{"formula": "Zn4O3S", "sg": "I-42m", "xc": "HSE06", "volume [Å3/atom]": 13.7}
{"formula": "K2SiS3", "sg": "C2/m", "xc": "r²SCAN", "mh* (harmonic average over directions) [mₑ]": 2.095}
{"formula": "Ga2PAs", "sg": "R-3m", "xc": "GFN1-xTB (tight binding)", "bulk modulus [GPa]": 53}
{"formula": "CoNi2Ga", "sg": "P4/mmm", "case": "(001) plane strained biaxially by -3%, remaining dimensions unchanged", "xc": "PBEsol", "lowest q = 0 optical phonon frequency ν_opt (minus sign if imaginary) [cm^-1]": 182.7}
{"formula": "Ca2MnSe3", "sg": "Cmcm", "case": "ferromagnetically ordered", "xc": "BLYP", "total magnetic moment per atom [Bohr magnetons per atom]": 0.83}
{"formula": "Ge2STe", "sg": "R3m", "case": "(0001) plane strained biaxially by +1.5%, remaining dimensions unchanged", "xc": "optB86b-vdW", "E_strain [meV/atom]": 4.117, "average of the two in-plane principal stresses (tension taken as positive) [GPa]": 1.831}
{"formula": "Ru2Cu7Al3", "sg": "I-4m2", "case": "(001) plane strained biaxially by +3%, remaining dimensions unchanged", "xc": "PBEsol", "calculated bandgap energy [eV]": 0.00}
{"formula": "NbW4Mo2", "sg": "Cm", "case": "-1.5% equibiaxial strain in (001)", "xc": "LAK", "near-Fermi-level density of states (DOS, window half-width ≈ 0.2 eV) [states/eV per atom]": 0.364}
{"formula": "MnFe2PtNi2", "sg": "P2/m", "xc": "GAM", "remark": "doubtful: it includes the strain energy of another functional's geometry", "ΔEf [eV atom⁻¹]": -0.10}
{"formula": "Co5CuIn6", "sg": "Cmmm", "xc": "HSE06", "remark": "doubtful", "volume [Å3/atom]": 16.4}
{"formula": "BeAg2PbS4", "sg": "I-42m", "xc": "LDA", "remark": "doubtful: it includes the strain energy of another functional's geometry", "ΔEf [eV atom⁻¹]": -0.36}
{"formula": "defect chalcopyrite CdAl2S4", "sg": "I-4", "xc": "PBEsol+D3", "calculated bandgap energy [eV]": 2.68, "expt.": "band gap 4.2 eV (tetragonal, approximate)"}